Formula	Symmetry	System	Theory	Remark	Result
Cu2O	Pn-3m	Na on Cu's site next to interstitial H, in its lowest form at each charge	DD-r²SCAN	the supercell may bias an open shell's anisotropy; not checked against measurements	min. slope of formation energy vs. (001) biaxial tensile strain across orientational variants of the defect, charge 0 -33 meV/%; maximum dE_f/dε over defect orientations for biaxial tensile strain in the (001) plane, charge state 0 11 meV/%; strain derivative of the defect formation energy for uniaxial stress along [110] (tensile strain positive), charge state 0, minimum over defect orientations -18 meV/%; strain derivative of the defect formation energy for uniaxial stress along [110] (tensile strain positive), charge state 0, maximum over defect orientations 17 meV/%
clean NiAl(110) surface	-	ordered monolayer of the alkyne C10H18 (R-C≡CH → RCC* + ½ H2, R = octyl)	r²SCAN+rVV10 on rev-vdW-DF2 geometries	this kind of calculation missed its lab check	coverage Γ with the lowest energy per adsorbed molecule (3.46 or 4.33) 4.33 molecules/nm²
β-Si₃N₄(0001) functionalized with NH₂ at 6.0/nm² and NH at 6.0/nm²	-	band of the N-H stretch of hydrogen-bonded NH2 bonded to Hf and Si (one mode per cell) at the reacting site after the step N-H* + HfBr4 → N-HfBr3* + HBr, 1.5 nm² cell	r²SCAN+rVV10	such values missed their lab check in r2SCAN+rVV10; the product may have lower forms; rough for a hydrogen-bonded group	ν_anh (Morse estimate) 3048 1/cm
SiO₂(0001) (α-quartz, 9.7 F per nm²) after adsorbing 4.2 HF per nm²	-	reaction HF(g) → HF(surface, split or whole), 1.44 nm² cell	RPBE//r²SCAN+rVV10	not checked against measurements; a rebuilt layer, which a real surface needn't reach	average reaction energy from zero to this coverage -0.34 eV; average ΔE of reaction over the coverage range from 2.8 per nm² to the present coverage -0.37 eV